{"compound": "monoclinic PdCuO2", "space_group": "#12", "method": "MACE-MPA-0 (machine-learned potential)", "V/N [Å3/atom]": 13.6}